Simulation summary

According to DFT-PBEsol, Ga5AsSb4 (I-4, tetragonal) (+1.5% biaxial strain in the (110) plane) has an energy relative to the unstrained cell of 3.417 meV/atom and a mean in-plane stress, positive in tension of 1.433 GPa. According to MACE-MPA-0 (machine-learned potential), Ba2Sr4TiO8 (I4/mmm, tetragonal) has a volume of 18.5 Å³ per atom.